DFT results

compound & space group & system & method & remark & result \\
\hline
SrLaAsSe & R3m & C on As's site & r²SCAN+rVV10 with HSE06 band edges & - & (0/-) defect level above the top of the valence band 0.68 eV; (0/-) defect level below the bottom of the conduction band 0.68 eV \\
Co21GeWB6 & Fm-3m & configurationally random alloy & r²SCAN & - & mean atomic volume 10 Å³ per atom \\
Ba$_2$PtZn$_2$(100) slab & C2/m & outermost layer Ba, subsurface Zn & r²SCAN & - & outward relaxation of surface Ba atoms relative to the slab center -0.19 Å \\
BaSb$_2$F$_{12}$ (barium hexafluoroantimonate) & P-1 & Ge dopant on a Sb site (GeSb) & r²SCAN+rVV10 with HSE06 band edges & further charges may be stable & number of unpaired electrons (q = 0) 1; number of unpaired electrons (q = -1) 0.00 \\
TiGeSe$_3$ & P-1 & - & r²SCAN+rVV10 & - & exfoliation energy normalised by in-plane area 19.7 meV Å⁻²; E$_{exf}$ per atom 70 meV/atom; ionisation energy I of the free-standing layer 5.17 eV; monolayer electron affinity χ 4.80 eV \\
Sc6Rh7Al16 & Fm-3m & Al migration by the interstitial mechanism, path: the easiest & r²SCAN on a learned potential's paths & - & migration energy 5.40 eV \\
Pd$_9$Te$_4$(001) slab & P2$_1$/c & outermost layer Pd, subsurface Pd and Pd & r²SCAN & - & WF 4.8 eV \\
Cu2MgSiTeSe3 & Cm & Mg vacancy & r²SCAN with HSE06 band edges & further charges may be stable & (-/2-) defect level above the top of the valence band 0.35 eV; (-/2-) defect level below the bottom of the conduction band 1.43 eV \\